DFT results

compound & symmetry & system & functional & remark & result \\
\hline
Si3H8* + I* → SiH3SiH2SiH2* + HI* step on Si-terminated MoSi2(112) (tetragonal phase) at 5.6 nm⁻² I precoverage & - & 1.24 nm² cell & harmonic transition-state theory on optB88-vdW//rev-vdW-DF2 & the same calculation in rev-vdW-DF2 missed its lab check on clean surfaces' barriers; the surface itself rearranges; the layer rearranges into a higher form than its reference, and a lower one may exist; the barrier may be far too high, as the path may not begin at the reactant's lowest pose; the search may have missed a lower arrangement of the layer & log10 of the forward rate constant in s⁻¹ (200 °C, per site at unit coverages) -2.4; log10 of the forward rate constant in s⁻¹ (300 °C, per site at unit coverages) 0.2; log10 of the forward rate constant in s⁻¹ (400 °C, per site at unit coverages) 2.1; log10 of the backward rate constant in s⁻¹ (300 °C, per site at unit coverages) 4.5 \\
GaSb & F-43m & recoiling Ga atom, bonded to 4 Sb, 144-atom cell at 0 K, kicked along [-1 1 0.2], 43° from pointing at a bonded neighbour, on a line that passes 0.6 Å from the Ga atom 4.3 Å ahead, one trajectory after a recoil of 7.57 eV & r2SCAN molecular dynamics & - & distance of the struck atom from its site (at 5.19 fs) 0.24 Å; distance of the struck atom from its site (at 7.68 fs) 0.35 Å; distance of the struck atom from its site (at 12.8 fs) 0.57 Å; distance of the struck atom from its site (at 18.22 fs) 0.79 Å; distance of the struck atom from its site (at 27.2 fs) 1.12 Å; distance of the struck atom from its site (at 40.33 fs) 1.53 Å \\
amorphous gallium zinc oxide with an atomic Ga:Zn ratio of 1:1 & - & O atom (bonded to 2 Ga and 1 Zn; 3.51 Å from the defect) at interstitial H (charge -1; as H on metal; nearest metals Ga at 1.5 Å, Zn at 2.1 Å, Ga at 2.7 Å, Zn at 2.9 Å and Ga at 3.1 Å) & r2SCAN & not checked against measurements; a learned potential made the glass; usually not the lowest form at this charge; includes a lasting rearrangement of the glass; without the cell's charged background, about 0.2 eV higher per unit of positive charge; with the core hole its sign may differ & initial-state O 1s binding-energy shift (relative to its element's mean in the defect-free film) -0.26 eV; initial-state O 1s binding-energy shift (relative to the same atom without the defect) -0.41 eV \\
the aqueous cleavage of the Si-O bond of Si(CH3)(OH)2-OSiH3 (a cluster model of a low-k organosilicate) by water & - & 4 further explicit waters, in pure water, associative path & LC-ωPBE-D3(BJ)/SMD//B3LYP-D4 & this method missed its lab check & Gibbs energy barrier at 25 °C (largest rise from the reactants or any minimum reached first) 101.3 kJ/mol; log10 of the Eyring rate per bond in s⁻¹ (25 °C, in pure water) -5.0 \\